Simulation summary

r²SCAN+rVV10 run on free-standing (010) slab of monoclinic (P21/c) HfO2 with 6 cation layers, pristine surfaces, ε_biaxial = -1.5% (remark: not checked against measurements) finished: effective coordination number in cation layer 1 (counted from the surface, mean of both faces) = 5.3, effective coordination number in cation layer 2 (counted from the surface, mean of both faces) = 6.5, effective coordination number in cation layer 3 (counted from the surface, mean of both faces) = 6.6
r²SCAN+rVV10 run on substrate-free Hf0.5Zr0.5O2 film with a thickness of 3 cation layers, cut parallel to the (001) plane of the polar Pca21 crystal, polar c axis, layer-by-layer Hf/Zr ordering, coverage of 2 H2O on each face with 1 H⁺ relocated from the positive to the negative face, both per 26 Å² (remark: not checked against measurements) finished: effective coordination number in cation layer 1 (counted from the polarization's positive face) = 6.8, effective coordination number in cation layer 2 (counted from the polarization's positive face) = 6.7, effective coordination number in cation layer 3 (counted from the polarization's positive face) = 6.8